Simulation summary

compound & space group & system & functional & result \\
\hline
SrMgCu2Ga2 & P-3m1 & on the lattice of SrMgAu2Ga2 & DFT (r2SCAN) & density of states within about 0.2 eV of the Fermi level 0.351 states/eV per atom; Drude plasma energy (mean over directions) 4.945 eV; Drude plasma energy (in the basal plane) 5.920 eV; Drude plasma energy (along c) 1.804 eV; resistivity times mean free path, ρλ (mean over directions) 15.89 10⁻¹⁶ Ω m²; resistivity times mean free path, ρλ (in the basal plane) 11.47 10⁻¹⁶ Ω m² \\
CoGeN2 & #194 & - & DFT (PBEsol) & density of states within about 0.2 eV of the Fermi level 0.804 states/eV per atom \\